Formula & Symmetry & Case & Functional & Remark & Result \\
\hline
α-Al2O3 & R-3c & interstitial O next to interstitial O, charge +1, spin 1/2, about C1 symmetry, nucleus: O with 4 Al at 1.84 to 2.05 Å, 2.25 Å from the atom with the most spin & hybrid DFT (HSE06) & - & isotropic ¹⁷O hyperfine coupling a -25.5 MHz; axial ¹⁷O hyperfine coupling b (A∥ = a + 2b) -16.4 MHz; quadrupole coupling eQVzz/h of ¹⁷O 2.01 MHz; field-gradient asymmetry η 0.21; net spin on the atom (in its Voronoi cell) 0.091 electrons; net s spin on the atom (in its PAW sphere) 0.004 electrons \\
Ti replacing Si at the (114)[1$\bar{1}$0] STGB in C11b WSi$_2$ & - & area per solute atom of 0.82 nm² & DFT (r2SCAN) & not checked against measurements & Rice-Wang change in the work of separation per solute atom (negative if embrittling) (solute left where the cleavage finds it) 0.10 eV; change in the work of separation per area (solute left where the cleavage finds it) 0.02 J/m²; free-surface segregation energy from a substitutional site in bulk WSi2 (negative if bound) (solute left where the cleavage finds it) -1.37 eV \\
In-Ga-Zn oxide (amorphous, 2:1:2 metal atomic ratio) & - & Zn atom (bonded to 4 O; 3.98 Å from the defect) at an O vacancy (charge 0; the missing O was bonded to 3 In and 1 Ga; nearest metals Ga at 1.6 Å, In at 1.9 Å, In at 2.4 Å, In at 2.4 Å and Ga at 3.5 Å) & HSE06 on r²SCAN geometries & such values missed their lab check; a learned potential made the glass & quadrupole coupling C_Q of ⁶⁷Zn 25.2 MHz \\
unsupported w-AlN(0001) film (P6_3mc, 6 cation layers) & - & 2×2 supercell, 4 NH$_2$⁻ adsorbed on the positive surface and as many H⁺ on the negative surface per 33 Å² cell & LDA on r²SCAN+rVV10 geometries & not checked against measurements; unsure, as the film's gap is nearly or fully closed in r2SCAN+rVV10; sensitive to the arrangement of H & vacuum level at the polarization's positive face minus that at its negative face 2.51 eV \\
Ru(0001) surface with a 1/4 ML p(2×2) oxygen adlayer in hcp hollow sites & - & C atom (in C4H10Ga; bonded to 2 H, C and Ga; one of 2 alike) of reacted GaEt3 (split into C4H10Ga (on Ru) and C2H5 (on Ru)), surface coverage 0.99 nm⁻² & r²SCAN+rVV10 & other products may be lower & bond length C-H 1.09 Å; bond length C-C 1.52 Å; bond length C-Ga 2.01 Å; height above the adsorbate-free surface's top heavy atom 2.2 Å \\
dimerized Si(100) (2×1) with a monolayer of H, one on each dimer atom & - & surface Si atom (bonded to H and 2 Si, and to Ru of the adsorbate; 0.4 Å above the adsorbate-free surface's top heavy atom) beside the adsorbed product of the step Si-H* + RuCp2 → Si-Ru(C5H5)* + CpH, surface coverage 0.85 nm⁻² & r²SCAN ΔSCF on r²SCAN+rVV10 geometries & its lab check passed, but had no case like this; the product may have lower forms & core-level Si 2p3/2 binding energy (from the vacuum level of the adsorbate-free surface, calibrated to one measured line) 104.00 eV; core-level Si 2p3/2 binding-energy shift (relative to the substrate's own line) 0.15 eV; initial-state part of the Si 2p3/2 shift (relative to the substrate's own line) 0.01 eV; final-state (screening) part of the Si 2p3/2 shift (relative to the substrate's own line) 0.14 eV \\
aqueous-phase H$_3$O⁺-promoted hydrolysis of the Si–O linkage in Si(OCH$_3$)$_2$(CH$_2$CH$_2$CH$_3$)-OCH$_3$ & - & associative pathway, 3 additional explicit waters, etchant concentration 1 mol/L & PBE0-D3(BJ)/SMD//B3LYP-D4 & this method missed its lab check; the change with temperature is unreliable; probably too high, as the hydronium must stay beside the bond & log10 of the Eyring rate per bond in s⁻¹ (80 °C, 1 mol/L of etchant) -2.1; log10 of the Eyring rate per bond in s⁻¹ (160 °C, 1 mol/L of etchant) -1.1 \\
the gas-phase dissociation BHI2⁻ → BI2 + H⁻ & - & - & ωB97M-V//ωB97X-D3(BJ) & not checked against measurements & dissociation energy at 0 K 4.55 eV \\
gas-phase dissociative ionization e⁻ + HfCp(NH2) → Hf(NH2)⁺ + Cp + 2 e⁻ & - & - & PBE0-D3(BJ)//ωB97X-D3(BJ) & not checked against measurements & thermochemical threshold energy at 0 K 10.57 eV \\
ZnO (wurtzite), Cd content 25% of cation sites & - & (0001)-oriented film at -2% biaxial strain, single Zn$_{36}$Cd$_{12}$O$_{48}$ special quasirandom structure, monodomain & r²SCAN+rVV10 & not checked against measurements & elastic constant C11 186 GPa; elastic constant C12 129 GPa; elastic constant C13 122 GPa; elastic constant C33 224 GPa; elastic constant C44 25 GPa \\
amorphous InGaZnO$_4$ (6.9 OH/nm²) & - & etch step *In + *OH + HI(g) → *In-I + H2O(g) (HI turning OH into H2O, with its I going to In), periodic surface cell, 1.16 nm² in area & rev-vdW-DF2//r²SCAN+rVV10 & not checked against measurements; one patch of a glass that a learned potential made; the surface is metastable, as it has a lower form & adsorption energy before reaction (negative if bound) -0.39 eV; reaction energy (from the separated reactants to the separated products) -1.06 eV; reaction energy (from the separated reactants to the separated products, at the best site found) -1.26 eV; reaction energy (from the separated reactants to the adsorbed products, before desorption) -1.54 eV \\
OH-terminated amorphous HfO$_2$ (6.7 OH nm⁻²) & - & (cyclopentadienyl)tris(dimethylamido)hafnium adsorbed on a full inhibitor layer of pyrrole (bound by pyrrole + OH* → C4H4N* + H2O; 3.3 per nm²), 1.19 nm² of surface per supercell & transition-state theory on rev-vdW-DF2//r²SCAN+rVV10 & not checked against measurements; one patch of a glass that a learned potential made; with estimated vibrations & Arrhenius activation energy of molecular desorption (250 °C) 0.76 eV; log10 of the rate constant of molecular desorption in s⁻¹ (150 °C) 10.1; log10 of the rate constant of molecular desorption in s⁻¹ (250 °C) 11.8; log10 of the rate constant of molecular desorption in s⁻¹ (350 °C) 13.0 \\
6.25 cat.% Y + 6.25 cat.% Gd co-doped tetragonal Hf$_{0.5}$Zr$_{0.5}$O$_2$ (P42/nmc) with compensating O vacancies on 3.12% of O sites & - & zero stress, one Hf$_{14}$Zr$_{14}$Y$_2$Gd$_2$O$_{62}$ special quasirandom structure (SQS) & r²SCAN+rVV10 & the tetragonal cell is distorted, and is tetragonal only on average; nearer to cubic than to tetragonal & effective coordination number of Gd 7.1; mean bond length of Gd 2.344 Å; effective coordination number of O 3.5; mean bond length of O 2.167 Å \\
Si0.5Ge0.5(100)-(2×1), with one H on each dimer atom & - & reaction Si-H* + SiH2Cl2 → Si-SiH2Cl* + HCl (ligand exchange on a hydrogen-ended surface), 1.22 nm² cell & transition-state theory on ωB97M-V//r²SCAN+rVV10 with a CCSD(T) cluster correction & not checked against measurements; one random arrangement of the alloy & log10 of the rate constant of crossing the barrier in s⁻¹ (from the adsorbed state, 300 °C) -5.4; log10 of the rate constant of crossing the barrier in s⁻¹ (from the adsorbed state, 400 °C) -2.7 \\
ethanol/Al(111) adsorption system with a clean substrate surface & - & adsorbed without dissociation, 0.91/nm² & r²SCAN+rVV10 & - & deformation energy of the surface 0.08 eV; deformation energy of the adsorbate 0.05 eV; interaction energy of the deformed adsorbate and surface -0.75 eV; nonlocal dispersion term of the adsorption energy -0.20 eV \\
gas-phase dissociation InMe2(NC4H8)⁺ → InMe(NC4H8) + CH3⁺ & - & ligand: pyrrolidino & ωB97M-V//ωB97X-D3(BJ) & not checked against measurements & dissociation energy at 0 K 5.80 eV \\
an extra Al atom in amorphous Ir45Ta55 & - & relaxed from the largest voids, mean over sites & RPBE on r²SCAN geometries & not checked against measurements; a learned potential made the glass & solution energy (against bulk Al) -0.49 eV; solution energy at the easiest hop's saddle (against bulk Al) 0.89 eV \\
CH$_3$C(C)OH on Cu(111) & - & - & rev-vdW-DF2 & - & net Bader charge on the adsorbate -0.38 e; work function change on adsorption (one adsorbate per 0.9 nm²) -0.41 eV; highest harmonic wavenumber of the adsorbate 3448 cm-1 \\
third transition state in the aqueous cleavage of the Si-N bond of SiF3-N(SiH3)2 (a cluster model of silicon nitride) by HF2⁻ with NH4⁺ & - & 3 further explicit waters, etchant at 1 mol/L, its parts already together, associative path; at this point: 2 H transfers & ωB97M-V/SMD//B3LYP-D4 & - & Si-N Wiberg bond order (bond to the leaving group) 0.54; intrinsic atomic orbital charge on the central Si 1.94 e; intrinsic atomic orbital charge on the leaving N -1.30 e \\
amorphous In-Ga-O with In:Ga = 3:1 & - & Ga atom (bonded to 4 O; 3.01 Å from the defect) at interstitial H (charge -1; as H on metal; nearest metals Ga at 1.5 Å, Ga at 3.0 Å, In at 3.0 Å, Ga at 3.1 Å and Ga at 3.2 Å) & LAK on r²SCAN geometries & such values missed their lab check; a learned potential made the glass; usually not the lowest form at this charge & quadrupole coupling C_Q of ⁷¹Ga 23.1 MHz \\
decomposition of surface-bound H$_2$ to 2 surface-bound hydrogen atoms on Ir(111) already carrying 13.6 F per nm² & - & slab area 1.03 × 10⁻¹⁴ cm² per cell & RPBE//rev-vdW-DF2 & it binds differently on the clean surface; the clean surface's value is doubtful & energy of the transition state less that on the clean surface, both relative to the gas -0.32 eV \\
β-trisilicon tetranitride & - & B$_{\mathrm{Si}}$ defect, μ$_{tot}$(q = 0) = 1 μB, μ$_{tot}$(q = -1) = 0 μB & DD-r²SCAN & from an extrapolated curve; such barriers missed their lab check, and real ones can be far lower & classical capture barrier from the configuration-coordinate curves (hole capture at charge -1) 0.11 eV \\
reaction O2* → 2 O* on Ni/Si-terminated NiSi(010) (axes b < a < c) & - & - & RPBE//rev-vdW-DF2 & it probably has a faster way to split; no saddle was found on the path & energy of the proposed path's top above the adsorbed reactant 0.00 eV; energy of the proposed path's top relative to the gas-phase reactant -2.56 eV \\
substitutional Au on the Pd site in amorphous Pd$_{78}$Cu$_6$Si$_{16}$ & - & averaged over the different sites & DFT (r2SCAN) & this method missed its lab check; a learned potential made the glass; some hops end in hardly any well; sites were chosen for an easy hop of the host's atom & activation energy of the vacancy hop relative to Pd's own (barrier difference less binding) -0.17 eV \\